First-principles data

Formula & System & Method & Remark & Fermi contact term a$_{iso}$ for ⁶⁷Zn [MHz] & Zinc-67 principal hyperfine parameter A of smallest magnitude [MHz] & Intermediate-magnitude ⁶⁷Zn A-tensor principal component [MHz] & Zinc-67 principal hyperfine parameter A of largest magnitude [MHz] \\
\hline
amorphous InGaZnO_x (In/Ga/Zn molar ratio 1/3/6) & Zn atom (neighbours O at 1.94, 1.95 and 1.96 Å; H at 1.75 Å; nearest metal Ga at 2.88 Å; 1.75 Å from the defect) at interstitial H (charge 0; as H on metal; nearest metals Zn at 1.7 Å, Zn at 1.7 Å, Ga at 2.8 Å, Zn at 2.8 Å and Zn at 3.1 Å) & DFT (r2SCAN) & a learned potential made the glass; the structure isn't a minimum in HSE06; the isotropic part lacks core polarization; this form is never the stable one in HSE06 & -27.9 & -12.3 & -34.9 & -36.5 \\